Calculated properties

We ran optB88-vdW on rhombohedral Hf3 S1 Se5 in #146 (+1% equibiaxial strain in (0001), other strain components zero) and found that its hole mass (harmonic mean over directions) is 0.624 m_e, its energy relative to the unstrained cell is 2.283 meV/atom and its mean in-plane stress, positive in tension is 1.421 GPa. When orthorhombic Cu1 O6 Ti2 Y1 in #31 is calculated with r2SCAN meta-GGA, the hole mass (harmonic mean over directions) is 4.285 m_e. We ran PBE+D3(BJ) on Sn2PtS5Se in P3m1 (-1% uniaxial strain along [0001]) (remark: doubtful) and found that its hole mass (harmonic mean over directions) is 1.012 m_e. We ran GFN1-xTB (tight binding) on trigonal C6 Ge1 Si5 in #156 and found that its hole mass (harmonic mean over directions) is 1.046 m_e.